Computed values

Formula  Symmetry  Method  Theoretical density [g/cm3]  Energy above the convex hull of competing phases [meV/atom]  Cohesive energy [eV atom⁻¹]  Density of states at the Fermi energy [per eV per atom]
Mn3Si4  I4/mmm  DFT (r2SCAN)  6.06  101  4.24  0.40
HfAg  P4/nmm  DFT (r2SCAN)  12.31  -31  4.73  0.53